{"compound": "Ga7As4Sb3", "space_group": "#160", "method": "DFT-PBEsol", "remark": "without LO-TO splitting", "highest zone-center phonon [cm-1]": 253}
{"compound": "Mo3VN4", "space_group": "#187", "method": "PET-OMat-S (machine-learned potential)", "volume [Å³/atom]": 10}